{"compound": "monoclinic InBN₂", "space_group": "#12", "method": "DFT-LDA", "mean atomic volume [A^3/atom]": 10.8}